With r²SCAN, we obtain for the Ge(CN2)2 (0 0 1) surface (space group P-4n2) a surface energy per unit area of 0.68 J m⁻². Calculations on a (3 1 0)-oriented surface of strontium beryllium fluoride (SrBeF4) (space group I4_1/amd) with r²SCAN yield a surface energy per unit area of 0.50 J m⁻². Calculations on a (1 1 4)-oriented surface of iridium zinc gallium arsenide (Ir8ZnGa5As) (space group P4mm) with r²SCAN yield a surface energy per unit area of 1.55 J m⁻². Calculations on a (1 3 0)-oriented surface of molybdenum iron arsenide (MoFe7As16) (space group P2/m) with r²SCAN yield a surface energy per unit area of 1.45 J m⁻². With r²SCAN, we obtain for the (001) surface of Pb2Ta2O7 (space group C2) a surface energy per unit area of 0.31 J m⁻². Calculations on the (010) surface of Cs3NaCu2Te2S (space group Cmcm) with r²SCAN yield a surface energy per unit area of 0.10 J m⁻². With r²SCAN, we obtain for the intermetallic HfOs2Al2 (0 0 1) surface (space group I4/mmm) a surface energy per unit area of 2.07 J m⁻². Calculations on the BeSiB2P4 (1 1 2) surface (space group I-4) with r²SCAN (remark: may be polar) yield a surface energy per unit area of 1.72 J m⁻². With r²SCAN, we obtain for the stannite Cu2HgSiTe4 (1 0 3) surface (space group I-42m) a surface energy per unit area of 0.38 J m⁻². With r2SCAN+rVV10, we obtain for a (0 1 0)-oriented surface of indium gallium antimonide (InGa2Sb3) (space group Cc) a surface energy per unit area of 0.63 J m⁻². Calculations on the InSeBr (11-20) surface (space group R3m) with r2SCAN+rVV10 yield a surface energy per unit area of 0.39 J m⁻². With r2SCAN+rVV10, we obtain for a (2 0 -1)-oriented surface of scandium telluride (Sc5Te8) (space group C2/m) a surface energy per unit area of 0.55 J m⁻². Calculations on the (11-1) surface of CuZn2InTe2Se2 (space group C2) with r2SCAN+rVV10 yield a surface energy per unit area of 0.50 J m⁻². With r²SCAN, we obtain for the (101) surface of Ca3Ga2Te2O12 (space group I-42d) (remark: may be polar) a surface energy per unit area of 1.16 J m⁻². Calculations on the defect chalcopyrite CdAl2Te4 (1 0 1) surface with r2SCAN+rVV10 (remark: may be polar) yield a surface energy per unit area of 0.50 J m⁻². Calculations on the Mg2CdTeSe2 (1 1 0) surface (space group Cmc2_1) with r2SCAN+rVV10 yield a surface energy per unit area of 0.47 J m⁻².